Computed values

## TiHf2Se3Te3 [P3m1, #156], under 0.5 GPa
DFT (r2SCAN) results
D(E) averaged from about 0.2 eV below to about 0.2 eV above E_F: 0.221 states/eV per atom

## LaCoO3 (lanthanum cobalt oxide) [Imma, #74], lattice parameters set to LaAlO3 values
AM05 results
D(E) averaged from about 0.2 eV below to about 0.2 eV above E_F: 0.767 states/eV per atom
spin polarization near the Fermi level: -65.96 %
largest atomic spin magnetic moment: 1.051 μ_B

## Ni2Ga2Sn intermetallic [P-3m1, #164], -4.5% (0001) biaxial strain, out-of-plane dimension fixed
r2SCAN+SOC results
D(E) averaged from about 0.2 eV below to about 0.2 eV above E_F: 0.225 states/eV per atom
strain-induced change in total energy: 61.11 meV per atom
⟨σ_∥⟩ (tension positive): -16.30 GPa

## PtAgCu2 [P4mm], on the lattice of NiAgCu2
HSE12s+SOC results
D(E) averaged from about 0.2 eV below to about 0.2 eV above E_F: 0.243 states/eV per atom
⟨v_F⟩: 10.72 10⁵ m/s

## Ag4Sn [C2/m]
TM results
D(E) averaged from about 0.2 eV below to about 0.2 eV above E_F: 0.268 states/eV per atom

## Ti4GePN2 [P-6m2, #187], lattice parameters set to V4GePN2 values
HISS results
D(E) averaged from about 0.2 eV below to about 0.2 eV above E_F: 0.362 states/eV per atom

## Ca3MgCu2 intermetallic [P4/mmm, #123]
DFT (LDA) results
D(E) averaged from about 0.2 eV below to about 0.2 eV above E_F: 0.811 states/eV per atom

## Hf2Au3Cu [P4mm]
AM05 results
D(E) averaged from about 0.2 eV below to about 0.2 eV above E_F: 0.508 states/eV per atom

## Pb3Si2 [R-3m]
DFT (LDA) results
D(E) averaged from about 0.2 eV below to about 0.2 eV above E_F: 0.112 states/eV per atom
arithmetic mean of the Voigt and Reuss shear moduli: 26.05 GPa
Young's modulus E in the Hill approximation: 66.26 GPa
elastic constant C11: 87.45 GPa
elastic constant C12: 31.88 GPa
elastic constant C13: 25.88 GPa

## MoN (molybdenum nitride) [P63/mmc, #194], under uniaxial strain of -0.5% in the [0001] direction
DFT (PBEsol) results
D(E) averaged from about 0.2 eV below to about 0.2 eV above E_F: 0.376 states/eV per atom
strain-induced change in total energy: 0.553 meV per atom
σ_uniaxial (tensile > 0): -3.437 GPa

## Au2Zn intermetallic [Cmc21, #36]
WC results
D(E) averaged from about 0.2 eV below to about 0.2 eV above E_F: 0.293 states/eV per atom

## MnCoP4 (manganese cobalt phosphide) [P2/m, #10], lattice parameters set to MnRuP4 values
AM05 results
D(E) averaged from about 0.2 eV below to about 0.2 eV above E_F: 0.414 states/eV per atom
spin polarization near the Fermi level: -51.92 %
largest atomic spin magnetic moment: 0.599 μ_B

## MoCuAl intermetallic [P4/nmm, #129]
DFT (PBEsol) results
D(E) averaged from about 0.2 eV below to about 0.2 eV above E_F: 0.395 states/eV per atom
arithmetic mean of the Voigt and Reuss shear moduli: 84.61 GPa
Young's modulus E in the Hill approximation: 217.7 GPa
elastic constant C11: 263.6 GPa
elastic constant C12: 113.3 GPa
elastic constant C13: 126.7 GPa

## InAu2Al [P4/mmm]
rMS-RPBEl results
D(E) averaged from about 0.2 eV below to about 0.2 eV above E_F: 0.368 states/eV per atom
⟨v_F⟩: 10.38 10⁵ m/s

## MgRhCuZn [Pmmm]
HISS results
D(E) averaged from about 0.2 eV below to about 0.2 eV above E_F: 0.212 states/eV per atom
⟨v_F⟩: 8.026 10⁵ m/s

## Mg5PdZn [P4/mmm]
SG4 results
D(E) averaged from about 0.2 eV below to about 0.2 eV above E_F: 0.376 states/eV per atom
arithmetic mean of the Voigt and Reuss shear moduli: 28.84 GPa
Young's modulus E in the Hill approximation: 73.12 GPa
elastic constant C11: 98.75 GPa
elastic constant C12: 21.86 GPa
elastic constant C13: 41.50 GPa